{"formula": "OH-terminated amorphous SiO2 (4.1 OH nm⁻²)", "case": "reaction OH* + toluidine → C7H8N* + H2O (toluidine = p-toluidine), 1.45 nm² supercell", "xc": "rev-vdW-DF2//r²SCAN+rVV10", "remark": "not checked against measurements; one patch of a glass that a learned potential made; the slab has a lower form", "reaction energy to the adsorbed products, relative to the separated reactants [eV]": -0.43, "reaction energy from the separated reactants to the separated products [eV]": 0.05, "byproduct desorption energy, E_des [eV]": 0.48}
{"formula": "Cu(111) (clean surface)", "case": "hexafluoroacetylacetone (enol) adsorbed, 0.88 nm² supercell", "xc": "r²SCAN+rVV10", "energy change on adsorption of the intact molecule (negative if bound) [eV]": -0.82}
{"formula": "amorphous InGaZnO4 with a surface OH density of 6.9 nm⁻²", "case": "C atom (bonded to 3 H and N; one of 6 alike) of intact adsorbed SiH(NMe2)3, θ = 0.86 nm⁻²", "xc": "HSE06 ΔSCF on r²SCAN+rVV10 geometries", "remark": "its lab check passed, but had no case like this; one small patch, and a learned potential made the glass; the surface is metastable, as it has a lower form; at best metastable, as a reacted form is lower", "C 1s XPS binding energy referred to the vacuum level of the surface before adsorption and calibrated to a single measured peak [eV]": 290.38}
{"formula": "CH3 on Rh(111) with 6.0 preadsorbed Cl atoms per nm²", "case": "surface cell area 1.01 nm²", "xc": "rev-vdW-DF2", "remark": "this method missed its lab check on clean surfaces", "ΔE_ads (negative for stable adsorption) [eV]": -2.06, "change in adsorbate binding energy from the clean surface (positive = weakened, negative = strengthened) [eV]": 0.07}
{"formula": "OH-terminated a-MoO3 (4.1 OH/nm²) as a model for molybdenum native oxide", "case": "reaction [C2H5O]* + MoCl5 → Cl* + [C2H5O]MoCl4 at a full inhibitor layer of ethanol (bound by EtOH + OH* → C2H5O* + H2O; 3.4 per nm²), surface cell area 1.46 nm², p = 10 Pa", "xc": "transition-state theory on HSE06-D3(BJ)//r²SCAN+rVV10", "remark": "not checked against measurements; from a constrained structure, not a true saddle; one patch of a glass that a learned potential made; the products lie above the transition state; with estimated vibrations", "activation energy for reaction out of the adsorbed state from the Arrhenius equation at 400 °C [eV]": 0.54, "log10(k/s⁻¹) from the adsorbed state at 400 °C": 9.2, "decadic logarithm of the reaction probability per incident molecule at 400 °C": -0.1}
{"formula": "the gas-phase reaction Bi(iPr)3 → BiH(iPr)2 + propene", "xc": "r²SCAN-D4//PBE0-D3(BJ)", "remark": "not checked against measurements", "ΔrH(298 K) [kJ mol⁻¹]": 92.0}
{"formula": "a 6-atom Ir cluster on TiN(111), with a full layer of O in the places of the next N, and H on one O in three", "case": "unreacted with the surface", "xc": "GGA-PBEsol", "remark": "the same calculation in r2SCAN+rVV10 missed its lab check; a larger cell may hold a lower, longer shape; rests on an intact structure that is metastable against reacting with the surface; an idealized termination; the flat form isn't level", "energy of the heaped or upright form less the flat-lying form [eV]": -2.73}
{"formula": "a free-standing (100) film of 8 cation layers cut from non-polar orthorhombic (Pbcn) Hf0.5Zr0.5O2", "case": "indexed on a 4.9 × 5.7 × 5.2 Å cell, Hf and Zr in alternate planes, bare", "xc": "one-shot HSE06 on r²SCAN+rVV10 orbitals and geometries", "remark": "not checked against measurements", "γ_surf (mean of both faces) [J m⁻²]": 1.9, "E_rel (reference: bulk monoclinic P21/c) [meV per cation]": 518.4, "polymorph energy of the bulk from which the slab was cut, measured from the monoclinic (P21/c) bulk [meV per cation]": 82.2}
{"formula": "reaction GeCl2Br(g) + e⁻ → GeClBr⁻(g) + Cl(g)", "xc": "PBE0-D3(BJ)//ωB97X-D3(BJ)", "remark": "not checked against measurements", "0 K thermochemical limit for the reaction [eV]": 0.51}
{"formula": "8-formula-unit SrTiO3 perovskite supercell with 1 La substituted for Sr and 1 N for O", "case": "energetically preferred among sampled configurations, mechanically free, P1 structure", "xc": "r²SCAN+rVV10", "remark": "not checked against measurements", "greatest distance of any O atom from its ideal site [Å]": 0.25, "greatest distance of any N atom from its ideal site [Å]": 0.10}
{"formula": "Ga-substituted Si3Ge (P-4m2, 4.17% of the Si sublattice, dopant concentration 1.5×10²¹ cm⁻³)", "case": "ordered alloy, periodic array of neutral dopants, site beside 2 Si and 2 Ge, at the undoped r2SCAN lattice, site symmetry mm2, no spin-orbit coupling", "xc": "HSE06 on r²SCAN geometries", "remark": "this method missed its lab check; another form is close in energy, and other methods may prefer it", "optical mass for E ∥ c in the rigid-band model of the undoped crystal at matched hole density [m_e]": 0.374, "conductivity effective mass perpendicular to c for the undoped host with rigid bands at the same hole concentration [m_e]": 0.375}
{"formula": "amorphous phase of In-Ga-Zn-O with 2:1:1 cation stoichiometry", "case": "Ga atom (bonded to 4 O; 3.94 Å from the defect) at an O vacancy holding one H (charge +1; as H on metal; the missing O was bonded to 3 In and 1 Ga; nearest metals In at 2.0 Å, Ga at 2.0 Å, In at 2.7 Å, In at 3.3 Å and Ga at 3.6 Å)", "xc": "r²SCAN", "remark": "such values missed their lab check; a learned potential made the glass", "⁷¹Ga C_Q [MHz]": 12.7, "electric field gradient asymmetry parameter": 0.56}
{"formula": "wz-AlN:Ca,Hf with 8.33% Ca and 8.33% Hf as percentages of all cation sites", "case": "(0001) layer biaxially strained by -3%, one Al40Ca4Hf4N48 quasirandom cell, no configurational averaging", "xc": "r²SCAN+rVV10", "mean BEC of N perpendicular to c [e]": -2.62, "mean Born dynamical charge of N along [0001] or [001] (c axis) [e]": -2.77}
{"formula": "Zr substituting for one Mo atom at a depth of 4.4 Å in Mo(110)", "xc": "r²SCAN+rVV10 on rescaled rev-vdW-DF2 geometries", "remark": "the same calculation in rev-vdW-DF2 missed its lab check on pure metals", "formation energy of substitutional Zr on the Mo site (referenced to the elemental solids) [eV]": -0.21}
{"formula": "I atom transfer from adsorbed SiBr2I to the Si-terminated C54-TiSi2(111) surface, leaving SiBr2*", "xc": "harmonic transition-state theory on r²SCAN+rVV10//rev-vdW-DF2", "remark": "the same calculation in rev-vdW-DF2 missed its lab check on barriers", "decadic logarithm of the forward rate coefficient in s⁻¹ at 200 °C": 11.6, "decadic logarithm of the forward rate coefficient in s⁻¹ at 300 °C": 11.7, "decadic logarithm of the forward rate coefficient in s⁻¹ at 400 °C": 11.8, "log10 of the backward rate constant in site⁻¹ s⁻¹ at 300 °C and unit coverages": 9.8}
{"formula": "freestanding ZrO2 membrane with (010) faces and 6 cation layers, derived from the monoclinic P21/c polymorph", "case": "with 1 adsorbed HF per face in a 27 Å² surface unit cell", "xc": "r²SCAN on r²SCAN+rVV10 geometries", "remark": "not checked against measurements", "γ_surf (mean of both faces, relative to the crystal and free HF at 0 K) [J m⁻²]": 0.3, "energy measured from the monoclinic (P21/c) bulk and a reservoir of free HF at 0 K [meV per cation]": 76.1, "reaction energy per HF taken up by the bare film (negative if exothermic) [eV]": -1.864}
{"formula": "wurtzite Ga0.75Sc0.25N with O on 6.25% of the anion sites and compensating vacancies on 2.08% of the cation sites", "case": "stress-free, one quasi-random Ga35Sc12N45O3 cell, single domain", "xc": "HSE", "remark": "the same calculation in r2SCAN+rVV10 missed its lab check", "piezoelectric strain constant d33 [pm/V]": 9.1, "piezoelectric strain constant d31 [pm/V]": -3.8, "piezoelectric strain constant d15 [pm/V]": -3.3, "effective d33,f of a film clamped by its substrate, along c [pm/V]": 5.74}
{"formula": "the gas-phase ligand exchange Pt(CH3)2(cod) + AlH3 → PtH(CH3)(cod) + AlH2(CH3)", "case": "cod: 1,5-cyclooctadiene", "xc": "ωB97X-D3(BJ)", "entropy change of the reaction at 298 K and 1 bar [J/(mol K)]": 37.7, "zero-point energy correction to the reaction enthalpy [kJ mol⁻¹]": 1.8}
{"formula": "hcp-Ru STGB (20-21)[1-210] with Al solute", "case": "1 solute atom per 0.72 nm²", "xc": "r²SCAN", "remark": "not checked against measurements; the host has moments that may be an artifact", "solute segregation energy at the fracture surface, lowest-energy site of both surfaces, relative to a substitutional site in bulk Ru (negative means attraction to the surface) [eV]": -1.21}
{"formula": "WCl6 adsorbed on the bare (111) facet of Ir", "case": "not dissociated, surface concentration 0.98E14 cm-2", "xc": "r²SCAN+rVV10", "remark": "at best metastable, as a reacted form is lower in r2SCAN+rVV10", "surface deformation energy [eV]": 0.51, "molecular deformation energy on adsorption [eV]": 4.54, "interaction energy between the distorted adsorbate and distorted surface [eV]": -8.17, "ΔE_c,nl on adsorption (nonlocal dispersion term) [eV]": -1.09}
{"formula": "CH3CH2I/Pt(111) adsorption system", "xc": "r²SCAN+rVV10//rev-vdW-DF2", "remark": "the same calculation in rev-vdW-DF2 missed its lab check on binding energies", "harmonic Gibbs free energy of adsorption at 10 Pa and 200 °C [eV]": -0.26, "harmonic Gibbs free energy of adsorption at 10 Pa and 300 °C [eV]": -0.01, "harmonic Gibbs free energy of adsorption at 10 Pa and 400 °C [eV]": 0.23}
{"formula": "vacancy of S beside a vacancy of S across the layer in free-standing monolayer 2H-MoS2", "xc": "rev-vdW-DF2", "remark": "not checked against measurements", "binding energy of the complex for neutral pair from neutral constituents (> 0 is attractive) [eV]": 0.08}
{"formula": "La2InSi2", "sg": "No. 55", "case": "crystal structure from r2SCAN, cell edges c, a, b in order of increasing length", "xc": "LAK", "ballistic conductance per unit area across the (111) plane [×10¹⁵ S/m²]": 0.294}
{"formula": "gas-phase dissociation GeHEt → GeEt + H", "xc": "B2GP-PLYP-D3(BJ)//ωB97X-D3(BJ)", "remark": "not checked against measurements", "bond dissociation energy (BDE) at 0 K [eV]": 2.83}
{"formula": "bulk MgCl2", "sg": "R-3m", "case": "etch reaction MgCl2(s) + iPrOH(g) → MgCl(OiPr)(g) + HCl(g)", "xc": "HSE06-D3(BJ)//r²SCAN+rVV10", "remark": "only r2SCAN+rVV10 has a lab check's verdict", "overall reaction energy per removed atom [eV]": 3.65}
{"formula": "amorphous phase of In-Ga-Zn-O with 1:1:4 cation stoichiometry", "case": "O atom (bonded to 2 In, 1 Ga and 1 Zn; 2.82 Å from the defect) at interstitial H (charge +1; as a hydroxyl; nearest metals Ga at 2.4 Å, Zn at 2.6 Å, In at 2.6 Å, Ga at 3.1 Å and Ga at 3.5 Å)", "xc": "LAK on r²SCAN geometries", "remark": "such values missed their lab check; a learned potential made the glass", "¹⁷O quadrupolar coupling constant C_Q [MHz]": 3.24}
{"formula": "AlH(CH3)2 on the Al-terminated (001) surface of θ-phase CuAl2", "xc": "detailed balance with unit sticking on r²SCAN+rVV10//rev-vdW-DF2", "remark": "the same calculation in rev-vdW-DF2 missed its lab check on binding energies", "log10 of the rate constant for desorption in s⁻¹ at 200 °C": -0.4, "log10 of the rate constant for desorption in s⁻¹ at 300 °C": 2.6, "log10 of the rate constant for desorption in s⁻¹ at 400 °C": 4.7}
{"formula": "removal of one chlorine atom from an isolated Zn(SiCl3)Cl molecule to leave Zn(SiCl3)", "xc": "B2GP-PLYP-D3(BJ)//ωB97X-D3(BJ)", "remark": "not checked against measurements", "bond dissociation energy (BDE) at 0 K [eV]": 4.41}
{"formula": "reaction Ru(acac)3(g) + SiCl4(g) + 25/2 H2(g) → RuSi(s) + 15/2 C2H4(g) + 4 HCl(g) + 6 H2O(g)", "case": "acac: acetylacetonate", "xc": "ωB97M-V with measured sublimation enthalpies and rev-vdW-DF2's formation energy of the solid", "remark": "this method missed its lab check", "ΔH_298K for the reaction [eV]": 1.75}
{"formula": "the second transition state in the aqueous cleavage of the Si-O bond of Si(OH)3-OSi(OH)F2 (a cluster model of SiO2) by acid hydrolysis with H3O⁺", "case": "3 further explicit waters, etchant at 1 mol/L, associative path; at this point: H transfer", "xc": "B3LYP-D4/C-PCM", "silicon–oxygen separation along the bond to the leaving group [Å]": 1.870, "modulus of the imaginary frequency ω_i [cm⁻¹]": 398}
{"formula": "carbon–silver neutral-atom pair in isolation", "case": "lowest-energy state found, with respect to the isolated atoms", "xc": "scalar-relativistic Hartree-Fock", "remark": "not checked against measurements", "V(r = 1 Å) [eV]": 39.30, "V(r = 1.1 Å) [eV]": 24.63, "V(r = 1.2 Å) [eV]": 15.61, "V(r = 1.3 Å) [eV]": 9.892, "V(r = 1.4 Å) [eV]": 6.172, "V(r = 1.5 Å) [eV]": 3.674}
{"formula": "electron-induced dipolar dissociation of gaseous CFBr2 into F⁻ and CBr2⁺", "xc": "CCSD(T)//ωB97X-D3(BJ)", "remark": "not checked against measurements", "0 K thermochemical limit for the reaction [eV]": 9.62}